DFT results

We ran r2SCAN-D4//ωB97X-D3(BJ) on the gas-phase dissociative ionization e⁻ + YH(NEtMe)2 → Y(NEtMe)2 + H⁺ + 2 e⁻ (remark: not checked against measurements) and found that its thermochemical threshold energy at 0 K is 16.57 eV.
We ran rev-vdW-DF2 on solid Ti(OCH2tBu)2(C6H6NO)2 (C6H6NO has SMILES [O-]Cc1ccccn1) (molecular crystal (Cc, 2 f.u. per primitive cell)) and found that its density is 1.274 g/cm³ and its lattice constant along the unique axis is 22.701 Å.
We ran HSE06 on r2SCAN+rVV10 geometries on antipolar orthorhombic (Pbca) ZrO2 with Y on 12.5% of the cation sites and compensating vacancies on 3.12% of the O sites (clamped to the polar phase's (111) plane at +2% biaxial strain, in its own lowest orientation, one quasi-random Zr28Y4O62 cell) (remark: not checked against measurements) and found that its calculated band gap (counting any defect levels) is 5.3 eV.
We ran r2SCAN+rVV10 on rev-vdW-DF2 geometries on an ordered monolayer of the alkene C8H7F9 (Si-H* + R-CH=CH2 → Si-CH2CH2R*, R = 1H,1H,2H,2H-perfluorohexyl) on Si(111), with one H on each top Si atom (remark: not checked against measurements; a small difference, which magnifies errors) and found that its reaction energy per added molecule (on going from 2.23 to 2.61 per nm², negative if favourable) is -1.9 eV and its reaction energy per added molecule (on going from 2.61 to 3.13 per nm², negative if favourable) is -2.1 eV.
We ran r2SCAN+rVV10 on a freestanding Hf0.5Zr0.5O2 membrane with (-111) faces and 6 cation layers, derived from the monoclinic P21/c polymorph (Hf and Zr in alternate planes, 2×1 cell, bare, doped with 1 Si for Hf per 88 Å² cell, dopants in the middle layers) (remark: not checked against measurements) and found that its mean effective coordination number of Si is 4.0, its mean bond length of Si is 1.674 Å, its mean Bader charge of Si is 3.19 e and its mean change in the bond vectors far from the dopants is 0.05 Å.
When polar orthorhombic (Pca21) HfO2 with Mg on 6.25% of the cation sites and W on 6.25% of the cation sites (stress-free, one quasi-random Hf28Mg2W2O64 cell, uniform polarization reversal through the tetragonal structure) is calculated with r2SCAN+rVV10 (remark: this method missed its lab check; the tetragonal structure is distorted; real films switch at far lower fields), the intrinsic coercive field from the path's steepest slope (forward) is 16.5 MV/cm and the intrinsic coercive field from the path's steepest slope (backward) is 17.2 MV/cm.
When a shorted capacitor of tetragonal (P4mm) PbTiO3 (001) between Ru-ended RuAl(001) electrodes (16 cation planes thick, ending in TiO2 below and PbO above, CsCl-type RuAl strained to fit the film, abrupt single-domain model, polarized away from the top interface, planes counted from the interface that the polarization points away from) is calculated with r2SCAN+rVV10 (remark: not checked against measurements; the electrode is strained by up to 8.0%), the out-of-plane polar cation-anion offset in cation plane 1 is 0.47 Å, the out-of-plane polar cation-anion offset in cation plane 2 is 0.31 Å, the out-of-plane polar cation-anion offset in cation plane 3 is 0.42 Å, the out-of-plane polar cation-anion offset in cation plane 4 is 0.31 Å, the out-of-plane polar cation-anion offset in cation plane 5 is 0.41 Å and the out-of-plane polar cation-anion offset in cation plane 6 is 0.31 Å.
When the gas-phase ligand exchange Cu(hfac)(vtms) + BH3 → CuH(vtms) + BH2OC(CF3)(CHC(CF3)(O)) (hfac: hexafluoroacetylacetonate, vtms: vinyltrimethylsilane, SiC5H12) is calculated with ωB97M-V//ωB97X-D3(BJ) (remark: not checked against measurements), the transition-state enthalpy at 298 K (relative to the separated reactants, singlet path, step 2 of 2) is -54.1 kJ/mol.
We ran DFT (PBEsol) on the Sb monomer at an A step (square microfacet) on Hf(0001) and found that its distance to the nearest Hf atom (at the step's foot) is 2.99 Å and its magnitude of its Hirshfeld spin moment (at the step's foot) is 0.00 μB.
We ran r2SCAN+rVV10 on a freestanding ZrO2 membrane with (-111) faces and 6 cation layers, derived from the monoclinic P21/c polymorph (clean film with 2 La on the Zr sublattice and 1 O vacancy per cell (A = 44 Å²), La in the second-outermost cation layer) (remark: not checked against measurements; includes a move of the O vacancy to the surface) and found that its solution energy (taking up hexagonal La2O3 and giving off monoclinic ZrO2) is 0.534 eV per La and its change on doping in the vacuum-level step (face near the dopants minus far face) is -0.02 eV.
When SiH2I2 adsorbed on the Si-terminated (110) face of Mo3Si after preadsorption of 3.0 CO species per nm² (cell cross-section 1.35 nm^2) is calculated with rev-vdW-DF2 (remark: it may split as it lands), the shortest bond from adsorbate Si to surface Mo is 2.58 Å, the shortest bond from adsorbate Si to surface Si is 2.70 Å, the shortest bond from adsorbate H to surface Mo is 1.83 Å, the I-Si bond length within the adsorbate is 2.53 Å and the Si-H bond length within the adsorbate is 1.69 Å.
We ran PBEsol ΔSCF on HSE06 geometries on an Al atom (bonded to 5 O at 1.81 to 1.98 Å; 2.3 Å from the defect's centre; 2.2 Å into the amorphous Al2O3 from the interface at the Ga face (0001) of GaN) at an O vacancy (charge +2; 1.1 Å into the amorphous Al2O3 from the interface at the Ga face (0001) of GaN) in a stack of Al2O3 on GaN(0001) (remark: atoms' shifts narrowly missed their lab check; one small model of the interface; the glass has partly ordered; includes a wider rearrangement of the stack; the frozen core made Al's shifts 12% off in test molecules) and found that its core-level Al 2p binding-energy shift (relative to the same atom without the defect) is 0.53 eV, its initial-state part of the Al 2p shift (relative to the same atom without the defect) is 0.51 eV and its final-state (screening) part of the Al 2p shift (relative to the same atom without the defect) is 0.02 eV.
We ran DFT (r2SCAN) on an O atom (bonded to 1 Ga and 2 Zn at 1.82 to 1.95 Å) (the lower in coupling of 2 such) in gallium zinc oxide (amorphous, 1 Ga per 1 Zn) (defect-free, melt-quenched sample 6) (remark: such values missed their lab check; a learned potential made the glass) and found that its quadrupole coupling C_Q of ¹⁷O is 5.49 MHz and its field-gradient asymmetry η is 0.50.
We ran rev-vdW-DF2//r2SCAN+rVV10 on the etch step SF4(g) → F (on 1 Ni) + SF3 (on 2 Ni and 1 O), with the surface's Ni-O parted (SF4 breaking its S-F bond) on unpassivated NiO(100) surface (1.38 nm^2 surface supercell) (remark: not checked against measurements; no Hubbard U; the path starts from an adduct; the saddle covers only a later part of the step; the saddle covers only part of the step) and found that its reverse barrier is 0.24 eV.
We ran B2GP-PLYP-D3(BJ)//ωB97X-D3(BJ) on the gas-phase dissociative electron attachment e⁻ + MnEt(CO)4 → MnEt(CO)3⁻ + CO (remark: not checked against measurements; the double hybrid and the other functionals disagree; spin-contaminated) and found that its thermochemical threshold energy at 0 K is 1.16 eV.
When the surface reaction AlBrCl2* → AlBrCl* + Cl* on aluminum-terminated D023-ZrAl3(110) is calculated with harmonic transition-state theory on rev-vdW-DF2 (remark: this method missed its lab check on barriers), the log10 of the forward rate constant in s⁻¹ (200 °C) is 11.7, the log10 of the forward rate constant in s⁻¹ (300 °C) is 11.9, the log10 of the forward rate constant in s⁻¹ (400 °C) is 12.1, the log10 of the backward rate constant in s⁻¹ (300 °C, per site at unit coverages) is 11.0 and the log10 of the reaction probability per collision from the gas (300 °C) is 0.0.
When a C atom (bonded to 3 H and N; one of 6 alike) of intact adsorbed SiH(NMe2)3 on clean Si-Co-Si trilayer-terminated CoSi2(111) (coverage 0.91 × 10¹⁴ cm⁻²) is calculated with RPBE ΔSCF on r2SCAN+rVV10 geometries (remark: not checked against measurements; at best metastable, as a reacted form is lower; the hole is probably overscreened in this small cell), the core-level C 1s binding-energy shift (relative to C bonded to 3 H and N in gaseous SiH(NMe2)3, after adding the adsorbate-free surface's work function) is 0.10 eV.
When the reaction Br* + H* → HBr(g) (recombinative desorption) at facing atoms of two dimer rows (Ge-Br and Ge-H) on Ge(001)-(2×1):H surface, apart from the reacting sites (periodic surface cell, 2.56 nm²) is calculated with r2SCAN+rVV10 (remark: not checked against measurements; its electronic state is in doubt), the reaction energy (to the separated products) is 2.58 eV, the reaction energy (to the adsorbed products, before desorption) is 2.26 eV and the desorption energy of the gaseous product is 0.31 eV.
We ran PBEsol on HSE06 geometries on a defect pair of hafnium-site aluminum and hafnium-site niobium in monoclinic HfO2 [P21/c] (charge -1, spin 1/2, about C1 symmetry, nucleus: O with 1 Al at 2.10 Å, 2 Hf at 2.15 to 2.35 Å and 1 Nb at 2.24 Å, 2.24 Å from the atom with the most spin) and found that its isotropic ¹⁷O hyperfine coupling a is 0.39 MHz, its axial ¹⁷O hyperfine coupling b (A∥ = a + 2b) is -3.15 MHz and its net spin on the atom (in its Voronoi cell) is 0.025 electrons.
When a Si vacancy near the interface of SiO2 on 4H-SiC(11-20) (5.3 Å into the 4H-SiC from interface 1, at a site bonded to 4 C, Fermi level at the VBM of 4H-SiC, against Si) is calculated with hybrid DFT (HSE06) (remark: one site in one model; not checked against measurements), the formation energy (charge -1) is 9.44 eV, the formation energy (charge -2) is 11.84 eV, the formation energy (charge -3) is 14.59 eV and the formation energy (charge -4) is 17.89 eV.
When an ordered monolayer of the silanetriol C6H8O3Si (O-H* + R-Si(OH)3 → O-Si(OH)2R* + H2O, R = phenyl) on α-quartz SiO2(10-10) with 7.6 vicinal silanols per nm² (3.82 × 10¹⁴ molecules/cm², 2 per cell) is calculated with rev-vdW-DF2 (remark: this kind of calculation missed its lab check; such changes were mostly too negative; the silanes aren't cross-linked), the change in work function on coating (the step in the vacuum level, with no band bending) is -0.69 eV.
When a Ge dangling bond (backed by two Ge and one Si) with added F near the interface of SiO2 on relaxed Si0.25Ge0.75(001) (0.5 Å deep in Si0.25Ge0.75, measured from interface 2) is calculated with hybrid DFT (HSE06) (remark: one site in one model; the site was built around H, so may be tight; a lower structure may be missing; not checked against measurements), the passivation reaction energy (negative if exothermic) exchanging atoms with F2 molecules (Fermi level at mid-gap of Si0.25Ge0.75) is -3.79 eV and the passivation reaction energy (negative if exothermic) from HF, releasing 1/2 H2 (Fermi level at mid-gap of Si0.25Ge0.75) is -0.88 eV.
We ran hybrid DFT (HSE06) on germanium-site iron in rutile GeO2 [P42/mnm] (remark: this method missed its lab check on levels) and found that its zero phonon line (electron capture at charge +1) is 3.55 eV, its relaxation energy (electron capture at charge +1) is 0.68 eV, its mean phonon energy (electron capture at charge +1) is 77 meV, its lower bound on the Huang Rhys factor (electron capture at charge +1) is 8.8, its classical barrier to nonradiative capture (electron capture at charge +1) is 3.06 eV and its emission peak if radiative (electron capture at charge +1) is 2.88 eV.
When indium-site rhenium in cubic ordered In0.25Al0.75As [P-43m] (ordered alloy, at the chemical-potential limit that minimizes the defect formation energy, μ_Re = 0 eV and μ_In = -0.62 eV referenced to the elements) is calculated with r2SCAN with HSE06 band edges (remark: not checked against measurements), the formation energy with Fermi level at valence band top (charge +3) is 2.47 eV, the formation energy with Fermi level at valence band top (charge +2) is 1.78 eV, the formation energy with Fermi level at valence band top (charge +1) is 2.10 eV, the formation energy with Fermi level at valence band top (charge 0) is 2.87 eV, the formation energy with Fermi level at valence band top (charge -1) is 4.77 eV and the formation energy with Fermi level at valence band top (charge -2) is 7.16 eV.
When the reaction O-H* + TiCp(NMe2)3 → O-Ti(NMe2)3* + CpH (first ligand exchange) on hydroxylated anatase TiO2(001), with 4.7 terminal OH per nm² (1.28 nm² cell) is calculated with HSE06-D3(BJ)//r2SCAN+rVV10 (remark: r2SCAN+rVV10 missed its lab check on barriers; a barrierless path may exist; a lower path may exist; charge probably enters the slab's conduction band, so it's sensitive to the k-mesh and method), the activation barrier (from the adsorbed state) is 1.09 eV and the overall barrier (largest rise from any state to a later one, desorption included) is 1.09 eV.
When Cd-doped layered hexagonal ZnS (33.3% of cation sites, layers held flat) (unstressed, disorder represented by a single Zn32Cd16S48 quasirandom cell) is calculated with HSE06 on r2SCAN+rVV10 geometries (remark: not checked against measurements), the energy relative to the wurtzite phase is 290.4 meV per formula unit.
When a recoiling Ga atom in InGaAs2 (CuAu-ordered zinc blende structure, bonded to 4 As, 144-atom cell at 0 K, kicked along [-0.61 -1 0.69], 12° from pointing at a bonded neighbour, on a line that passes 0.5 Å from the As atom 2.4 Å ahead) is calculated with r2SCAN molecular dynamics (remark: not checked against measurements), the threshold displacement energy (for any lasting damage) is 15.0 eV and the threshold displacement energy (for a Frenkel pair, not necessarily of the struck atom) is 15.0 eV.
When one S atom on free-standing monolayer 1H-WSe2 lacking two Se atoms, one from each face and as near each other as possible is calculated with transition-state theory on HSE06-D3(BJ) on r2SCAN+rVV10 geometries (remark: not checked against measurements; bonds of the sheet break open; only between two bound sites, not for getting free; assumes that the spin changes freely; leaving the opening costs more; rough, by a factor of ten or more; no tunnelling), the log10 of the rate of crossing the barrier through the sheet in s⁻¹ (from where it lands, 25 °C) is -20.7 and the log10 of the rate of crossing the barrier through the sheet in s⁻¹ (from where it lands, 400 °C) is -2.1.
When the reaction AlI3* + CuI* → AlI4* + Cu* on Al/Cu-terminated η2-CuAl(001) (axes b < c < a) is calculated with rev-vdW-DF2 (remark: this method puts whole depositions too far uphill), the reaction energy (each species adsorbed separately) is 0.39 eV.
When Ti substituting for Si at the coincidence interface of tetragonal WSi2(110) with N-terminated TiN(111) (one solute atom per 0.71 nm², matched at 4:9 surface cells, rotated by 0.2°, TiN strained by 1.2% and 0.4%) is calculated with DFT (PBEsol) (remark: the same calculation in r2SCAN missed its lab check; an idealized interface, with no sites tried inside the TiN; the fracture surfaces are metastable), the Rice-Wang change in the work of separation per solute atom (negative if embrittling) (solute on the TiN fracture surface) is -0.91 eV.
When the reaction O-InCl2* + H2O → O-InCl(OH)* + HCl (co-reactant's ligand exchange; following O-H* + InCl3 → O-InCl2* + HCl; the grafted In is bonded to one O and one OH of the surface) on hydroxylated bixbyite In2O3(111), with 3.4 bridging OH per nm² (1.78 nm² cell) is calculated with transition-state theory on rev-vdW-DF2//r2SCAN+rVV10 (remark: r2SCAN+rVV10 missed its lab check on barriers; a higher saddle may lie on the way; the products lie above the transition state; the saddle may be that of another motion), the log10 of the rate constant of crossing the barrier in s⁻¹ (from the adsorbed state, 400 °C) is 3.6.
We ran DFT (r2SCAN) on Cl-doped InAs (F-43m, 5.6×10²⁰ cm⁻³, 3.12% of As sites substituted) (periodic array of neutral dopants, at the undoped r2SCAN+rVV10 lattice, lowest competing form, site symmetry 3m) (remark: not checked against measurements) and found that its energy relative to the preferred form with site symmetry mm2 is 0.32 eV, its mean nearest-neighbor distance of Cl is 2.871 Å, its shortest nearest-neighbor distance of Cl is 2.740 Å, its longest nearest-neighbor distance of Cl is 3.265 Å and its displacement of Cl from the lattice site is 1.21 Å.